When NaFeN (#14) is calculated with r²SCAN, the ΔHf is -0.22 eV per atom.